According to PBE, O4 Ta1 V1 (No. 65) has a density of 7.275 g/cm³, a mean distance to the nearest neighbour of 2.000 Å, a lattice constant a of 6.610 Å, a lattice constant b of 6.738 Å, a lattice constant c of 3.032 Å and a mean distance from the V site to its 6 nearest neighbours of 2.021 Å. At the LDA level, Hf1 Si4 Ti1 W2 (No. 25) shows a density of 9.798 g/cm³, a mean distance to the nearest neighbour of 2.564 Å, a lattice constant a of 2.964 Å, a lattice constant b of 7.909 Å, a lattice constant c of 5.107 Å and a mean distance from the Hf site to its 12 nearest neighbours of 2.830 Å. Experimentally, ZnS (P63mc) has a density of 4.09 g/cm³ (wurtzite 2H, X-ray density) and a = 3.82, c = 6.238 Å (wurtzite). At the r2SCAN level, wurtzite ZnS (P63mc) (started as wurtzite) shows a density of 4.134 g/cm³, a mean distance to the nearest neighbour of 2.333 Å, a lattice constant a of 3.805 Å, a lattice constant c of 6.245 Å and a shortest distance from Zn to another atom of 2.333 Å. According to PBE+D3(BJ), HfOS (P-4m2) has a density of 6.531 g/cm³, a mean distance to the nearest neighbour of 2.184 Å, a lattice constant a of 3.653 Å, a lattice constant c of 8.633 Å and a mean distance from the Hf site to its 4 nearest neighbours of 2.184 Å. Measurements on Mo (Im-3m) find a density of 10240 kg/m³ and a = 3.147 Å (powder, 298 K, X-ray diffraction). According to PBE, body-centered cubic Mo has a density of 10.10 g/cm³, a mean distance to the nearest neighbour of 2.737 Å, a lattice constant a of 3.160 Å and a mean distance from the Mo site to its 8 nearest neighbours of 2.737 Å. In the lab, CdSe (P63mc) shows a density of 5.74 g/cm³ (300 K). At the PBE level, CdSe (P63/mmc) shows a density of 5.636 g/cm³, a mean distance to the nearest neighbour of 2.674 Å, a lattice constant a of 4.631 Å, a lattice constant c of 6.073 Å and a shortest distance from Cd to another atom of 2.674 Å. Experimentally, TaS2 (P-3m1) has a density of 7.1 g/cm³ (1s, pycnometry) and a = 3.35, c = 5.86 Å (α, CdI2 type). At the PBE+D3(BJ) level, 1T-TaS2 shows a density of 7.312 g/cm³, a mean distance to the nearest neighbour of 2.466 Å, a lattice constant a of 3.330 Å, a lattice constant c of 5.796 Å and a mean distance from the Ta site to its 6 nearest neighbours of 2.466 Å. At the PBE level, As1 In2 P1 (No. 115) shows a density of 4.962 g/cm³, a mean distance to the nearest neighbour of 2.617 Å, a lattice constant a of 4.297 Å, a lattice constant c of 6.080 Å and a mean distance from the In site to its 4 nearest neighbours of 2.632 Å.